DFT results

WC gives In3NPSb in P3m1 (remark: doubtful: it includes the strain energy of another functional's geometry) a formation energy per atom of 0.15 eV atom⁻¹.